Calculated properties

Calculations on the Os_Mg defect in periclase (MgO) (charge +1, spin 1/2, about D4h symmetry, nucleus: Os with 6 O at 2.07 to 2.14 Å, part of the defect and with the most spin) with r2SCAN on HSE06 geometries (remark: transition-metal guests' couplings missed their lab check; the orbital term is left out, and may be large; the isotropic part lacks core polarization; in a test radical the isotropic part was over 25% off the all-electron value) yield an axial ¹⁸⁹Os hyperfine coupling b (A∥ = a + 2b) of -76.4 MHz.